{"formula": "dissociation of adsorbed HCOOH to adsorbed HCO and OH on the Mo(110) surface with (CH₃)₃CN preadsorbed at a coverage of 2.9 nm⁻²", "case": "1.75 nm² cell", "xc": "harmonic transition-state theory on RPBE//rev-vdW-DF2", "remark": "the reactant is unbound in this method, so this means little", "log10 of the forward rate constant in s⁻¹ at 200 °C": 9.6, "log10 of the forward rate constant in s⁻¹ at 300 °C": 10.2, "log10 of the forward rate constant in s⁻¹ at 400 °C": 10.7}
{"formula": "the reaction CH2C(O)CHC(CH)O* → CHC(O)CHC(CH)O* + H* on Ir(100)", "xc": "harmonic transition-state theory on r²SCAN+rVV10//rev-vdW-DF2", "remark": "the same calculation in rev-vdW-DF2 missed its lab check on barriers", "log10 of the forward rate constant in s⁻¹ at 200 °C": 8.1, "log10 of the forward rate constant in s⁻¹ at 300 °C": 9.0, "log10 of the forward rate constant in s⁻¹ at 400 °C": 9.6, "log10 of the reverse reaction rate per site in s⁻¹ at unit coverages and 300 °C": 6.4}
{"formula": "the reaction Al(Me-amd)(C2H5)2* → Al(C2H5)2* + Me-amd* on Al/Cu-terminated η2-CuAl(001) (axes b < c < a)", "case": "Me-amd: N,N'-dimethylacetamidinate", "xc": "harmonic transition-state theory on rev-vdW-DF2", "remark": "this method missed its lab check on barriers", "log10 of the forward rate constant in s⁻¹ at 200 °C": 10.1, "log10 of the forward rate constant in s⁻¹ at 300 °C": 10.8, "log10 of the forward rate constant in s⁻¹ at 400 °C": 11.2, "log10 of the reverse reaction rate per site in s⁻¹ at unit coverages and 300 °C": 7.0, "log10 of the reactive sticking probability at 300 °C": 0.0}
{"formula": "reaction Ru(CH2CHCHCH2)(PhEt)* → Ru(cyclo[C(CH2CH2)CHCHCHCHCH])(CH2CHCHCH2)* + H* on Ru(10-15) precovered with 5.9 CO per nm²", "case": "1.69 nm² cell, PhEt: ethylbenzene", "xc": "harmonic transition-state theory on r²SCAN+rVV10//rev-vdW-DF2", "remark": "the same calculation in rev-vdW-DF2 missed its lab check on clean surfaces' barriers; an adsorbed state may be short-lived; may be too fast, as any rise to the separated fragments isn't counted", "log10 of the forward rate constant in s⁻¹ at 200 °C": 1.8, "log10 of the forward rate constant in s⁻¹ at 300 °C": 3.5, "log10 of the forward rate constant in s⁻¹ at 400 °C": 4.7}
{"formula": "dissociation of adsorbed Al(CH₃)₃Cl into adsorbed Al(CH₃)₃ and Cl on Rh(100)", "xc": "harmonic transition-state theory on optB88-vdW//rev-vdW-DF2", "remark": "the same calculation in rev-vdW-DF2 missed its lab check on barriers; further bonds break past the saddle", "log10 of the forward rate constant in s⁻¹ at 200 °C": 9.9, "log10 of the forward rate constant in s⁻¹ at 300 °C": 10.4, "log10 of the forward rate constant in s⁻¹ at 400 °C": 10.8, "log10 of the reverse reaction rate per site in s⁻¹ at unit coverages and 300 °C": 2.1}
{"formula": "dissociation of adsorbed SiHF into adsorbed SiH and F on Pt(111)", "xc": "harmonic transition-state theory on RPBE//rev-vdW-DF2", "remark": "the saddle has no imaginary mode on a rigid slab", "log10 of the forward rate constant in s⁻¹ at 200 °C": -7.8, "log10 of the forward rate constant in s⁻¹ at 300 °C": -4.3, "log10 of the forward rate constant in s⁻¹ at 400 °C": -1.8, "log10 of the reverse reaction rate per site in s⁻¹ at unit coverages and 300 °C": 10.5}
{"formula": "reaction Ru(chd)(CO)3* → Ru(cyclo[CH2CHCHCHCHCH])(CO)3* + H* on Al-terminated RuAl(100) precovered with 22.3 Ru per nm²", "case": "1.61 nm² cell, chd: 1,3-cyclohexadiene", "xc": "harmonic transition-state theory on r²SCAN+rVV10//rev-vdW-DF2", "remark": "the same calculation in rev-vdW-DF2 missed its lab check on clean surfaces' barriers; the surface itself rearranges; may include the slab's own magnetism; the layer rearranges into a higher form than its reference, and a lower one may exist; an adsorbate's ring lies on the surface, and has nearly left its metal; it may split as it lands; the program warned about an electronic state; the search may have missed a lower arrangement of the layer; may be too fast, as any rise to the separated fragments isn't counted; further bonds break past the saddle", "log10 of the forward rate constant in s⁻¹ at 200 °C": 10.8, "log10 of the forward rate constant in s⁻¹ at 300 °C": 11.2, "log10 of the forward rate constant in s⁻¹ at 400 °C": 11.4}
{"formula": "the reaction Cu(hfac)2* → Cu(hfac)* + hfac* on Al-terminated θ-CuAl2(001) precovered with 1.6 CH3CH(CH2)CH3 per nm²", "case": "1.83 nm² cell, hfac: hexafluoroacetylacetonate", "xc": "harmonic transition-state theory on RPBE//rev-vdW-DF2", "remark": "the surface itself rearranges; an adsorbed state may be short-lived; it may split as it lands; the layer has a lower arrangement that the search missed; the saddle has no imaginary mode on a rigid slab; may be too fast, as any rise to the separated fragments isn't counted", "log10 of the forward rate constant in s⁻¹ at 200 °C": 12.6, "log10 of the forward rate constant in s⁻¹ at 300 °C": 12.6, "log10 of the forward rate constant in s⁻¹ at 400 °C": 12.5}
{"formula": "decomposition of chemisorbed or physisorbed HfI₂ to surface-bound HfI and I on Hf/N-terminated HfN(100)", "xc": "harmonic transition-state theory on RPBE//rev-vdW-DF2", "remark": "the saddle has no imaginary mode on a rigid slab", "log10 of the forward rate constant in s⁻¹ at 200 °C": 4.3, "log10 of the forward rate constant in s⁻¹ at 300 °C": 5.7, "log10 of the forward rate constant in s⁻¹ at 400 °C": 6.7, "log10 of the reverse reaction rate per site in s⁻¹ at unit coverages and 300 °C": 9.8}
{"formula": "splitting of chemisorbed PH₂ into adsorbed PH and a hydrogen adatom on Al-terminated NiAl(100)", "xc": "harmonic transition-state theory on rev-vdW-DF2", "remark": "this method missed its lab check on barriers", "log10 of the forward rate constant in s⁻¹ at 200 °C": 7.4, "log10 of the forward rate constant in s⁻¹ at 300 °C": 8.4, "log10 of the forward rate constant in s⁻¹ at 400 °C": 9.2, "log10 of the reverse reaction rate per site in s⁻¹ at unit coverages and 300 °C": 0.5}
{"formula": "dissociation step *SiH₂N(CH₃)₂ → *N(CH₃)₂ + *SiH₂ on the (110) facet of CoSi₂ terminated by both Co and Si", "xc": "harmonic transition-state theory on optB88-vdW//rev-vdW-DF2", "remark": "the same calculation in rev-vdW-DF2 missed its lab check on barriers; the saddle has no imaginary mode on a rigid slab; the barrier may be too low, as DFT didn't follow the whole path", "log10 of the forward rate constant in s⁻¹ at 200 °C": 6.7, "log10 of the forward rate constant in s⁻¹ at 300 °C": 7.9, "log10 of the forward rate constant in s⁻¹ at 400 °C": 8.8, "log10 of the reverse reaction rate per site in s⁻¹ at unit coverages and 300 °C": 6.4}
{"formula": "the reaction TaF5* → TaF4* + F* on Si-terminated TaSi2(10-12) precovered with 11.8 Si per nm²", "case": "1.53 nm² cell", "xc": "harmonic transition-state theory on r²SCAN+rVV10//rev-vdW-DF2", "remark": "the same calculation in rev-vdW-DF2 missed its lab check on clean surfaces' barriers; may be too fast, as any rise to the separated fragments isn't counted", "log10 of the forward rate constant in s⁻¹ at 200 °C": 11.3, "log10 of the forward rate constant in s⁻¹ at 300 °C": 11.4, "log10 of the forward rate constant in s⁻¹ at 400 °C": 11.4, "log10 of the reactive sticking probability at 300 °C": 0.0}